r²SCAN+rVV10 run on NiSi(001) (Pnma)/B(011̄2) (R3̄m) (remark: this method failed a lab check: work of separation) finished: interface separation energy = 3.51 J/m2
r²SCAN+rVV10 run on Cd(0001)–TaSi₂(112̄1) interface finished: work of interfacial separation per unit area = 1.71 J/m2, contact angle = 0 degrees, interlayer distance at the interface = 2.28 angstrom